First-principles data

When Sc3CS2 (Immm) is calculated with r²SCAN, the formation energy is -1.74 eV per atom.
We ran r²SCAN on LaFe9Si4 (101) (I4/mcm) and found that its surface energy is 2.00 J/m².